DFT results

When P2Br4 in P-1 is calculated with r2SCAN+D4, the density is 3.34 g/cc and the energy relative to the most stable decomposition products is 18 meV atom⁻¹.
When hexagonal LiBC in No. 194 is calculated with rev-vdW-DF2, the density is 2.17 g/cc and the energy relative to the most stable decomposition products is -85 meV atom⁻¹.